Computed values

BN (space group F-43m), interstitial H, net spin 1 μB at charge 0 and 0 μB at charge -1, in a metastable form at charge -1 | r2SCAN meta-GGA (remark: such values missed their lab check) | emission linewidth at 0 K for hole capture by the -1 charge state 0.78 eV
zinc-blende SeZn (space group F4̄3m), zinc-site lead, total magnetic moment 0 μB for q = +2 and 1 μB for q = +1 | HISS (remark: such values missed their lab check) | emission FWHM at 0 K for electron capture in charge state +2 0.26 eV
diamond (C), substitutional sodium atom, spin-polarized, total moment 2 μB at charge state +1 and 3 μB at charge state 0, not the lowest-energy structure but a metastable one at charge state +1 | HISS (remark: may be a broken-symmetry spin state; such values missed their lab check) | emission FWHM at 0 K for electron capture in charge state +1 0.17 eV | emission linewidth at 0 K for hole capture by the 0 charge state 0.18 eV
monoclinic HfO₂, complex of hafnium-site tantalum and interstitial hydrogen, spin-polarized, total moment 1 μB at charge state +1 and 0 μB at charge state 0, not the lowest-energy structure but a metastable one at charge state +1 | HSE06 hybrid DFT (remark: one charge is never the lowest (negative U); a lower electronic state was found; one vibration describes it poorly; the host also self-traps holes; such values missed their lab check) | emission linewidth at 0 K for hole capture by the 0 charge state 0.52 eV
bixbyite In₂O₃ (space group Ia3̄), indium-site zinc, at the In site with 6 O neighbors (average distance 2.19 Å), spin moment 1 μB in the 0 charge state and 0 μB in the -1 charge state, with the 0 charge state in a metastable structure | DD-r2SCAN (remark: the same atoms are lower as another defect; such values missed their lab check) | emission FWHM at 0 K for electron capture in charge state 0 0.54 eV
zinc-blende CSi, silicon-site iron, total magnetic moment 4 μB for q = 0 and 5 μB for q = -1 | HSE06 hybrid DFT (remark: such values missed their lab check) | emission FWHM at 0 K for electron capture in charge state 0 0.37 eV | emission linewidth at 0 K for hole capture by the -1 charge state 0.35 eV
rutile (O₂Ti), titanium-site rhenium, total magnetic moment 0 μB for q = +3 and 1 μB for q = +2 | HSE06 hybrid DFT (remark: depends on the cell's size; the host also self-traps holes; such values missed their lab check) | emission linewidth at 0 K for hole capture by the +2 charge state 0.56 eV
HfZrO4 (space group Pc), Al on Hf's site, net spin 1 μB at charge 0 and 0 μB at charge -1 | HISS (remark: the same atoms are lower as another defect; such values missed their lab check) | emission FWHM at 0 K for electron capture in charge state 0 0.59 eV
Si-I, complex of a substitutional platinum atom and interstitial carbon, spin-polarized, total moment 0 μB at charge state 0 and 1 μB at charge state -1, not the lowest-energy structure but a metastable one at charge state -1 | HSE06 hybrid DFT (remark: the same atoms are lower as another defect; the spin is unsure; such values missed their lab check) | emission FWHM at 0 K for electron capture in charge state 0 0.09 eV | emission linewidth at 0 K for hole capture by the -1 charge state 0.09 eV
zinc-blende AsGa (space group F4̄3m), gallium-site rhodium, total magnetic moment 0 μB for q = +2 and 1 μB for q = +1 | HSE06 hybrid DFT (remark: one charge would lose its carrier to a band; such values missed their lab check) | emission FWHM at 0 K for electron capture in charge state +2 0.12 eV
zinc-blende InP, indium-site chromium, total magnetic moment 2 μB for q = +1 and 3 μB for q = 0 | HISS (remark: may be a broken-symmetry spin state; such values missed their lab check) | emission FWHM at 0 K for electron capture in charge state +1 0.15 eV
beta-Ga2O3 (space group C2/m), C on O's site next to a vacancy of O, on the O site with 4 Ga neighbours at a mean 2.01 Å and the O site with 3 Ga neighbours at a mean 1.87 Å, net spin 1 μB at charge +3 and 0 μB at charge +2 | HISS (remark: one charge is never the lowest (negative U); the pair isn't bound at some charges; such values missed their lab check) | emission FWHM at 0 K for electron capture in charge state +3 0.59 eV
rutile O₂Sn, tin-site chromium, total magnetic moment 1 μB for q = +1 and 2 μB for q = 0 | DD-r2SCAN (remark: the spin is unsure; such values missed their lab check) | emission FWHM at 0 K for electron capture in charge state +1 0.53 eV
α-Al₂O₃, oxygen-site carbon, total magnetic moment 0 μB for q = +4 and 1 μB for q = +3 | r2SCAN meta-GGA (remark: it has rearranged away from the named sites; the same atoms are lower as another defect; an unsure charge correction; such values missed their lab check) | emission FWHM at 0 K for electron capture in charge state +4 0.86 eV
quartz (O₂Si) (space group P3₂21), complex of silicon-site arsenic and oxygen-site carbon, total magnetic moment 1 μB for q = 0 and 0 μB for q = -1 | r2SCAN meta-GGA (remark: it has rearranged away from the named sites; such values missed their lab check) | emission FWHM at 0 K for electron capture in charge state 0 0.63 eV | emission linewidth at 0 K for hole capture by the -1 charge state 0.63 eV
cubic O₃Y₂, yttrium-site antimony, Y site surrounded by 6 O atoms averaging 2.28 Å away, m_tot(q = -1) = 1 μB, m_tot(q = -2) = 0 μB | DD-r2SCAN (remark: one charge is never the lowest (negative U); such values missed their lab check) | emission FWHM at 0 K for electron capture in charge state -1 0.50 eV
hexagonal La₂O₃, oxygen-site carbon, spin-polarized, total moment 0 μB at charge state +4 and 1 μB at charge state +3, not the lowest-energy structure but a metastable one at charge state +3 | r2SCAN meta-GGA (remark: it has rearranged away from the named sites; one charge is never the lowest (negative U); the host also self-traps holes; such values missed their lab check) | emission linewidth at 0 K for hole capture by the +3 charge state 0.54 eV
beta-Si3N4 (space group P63/m), Si on N's site next to interstitial H, on the N site with 3 Si neighbours at a mean 1.73 Å, net spin 0 μB at charge +2 and 1 μB at charge +1, in a metastable form at charge +1 | HISS (remark: one charge is never the lowest (negative U); the pair isn't bound at some charges; such values missed their lab check) | emission FWHM at 0 K for electron capture in charge state +2 0.54 eV | emission linewidth at 0 K for hole capture by the +1 charge state 0.63 eV
monoclinic O₂Zr (space group P2₁/c), zirconium-site copper, total magnetic moment 0 μB for q = -1 and 1 μB for q = -2 | r2SCAN meta-GGA (remark: the spin is unsure; such values missed their lab check) | emission FWHM at 0 K for electron capture in charge state -1 0.55 eV